Simulation summary

| compound | symmetry | theory | remark | energy of mixing from Ag2CdGeSeTe3 and Ag2CdGeSTe3 in the Ama2 structure [meV/atom] |
|---|---|---|---|---|
| Ag4Cd2Ge2SeSTe6 | Pm | vdW-DF-cx | doubtful: it includes the strain energy of another functional's geometry | -0.893 |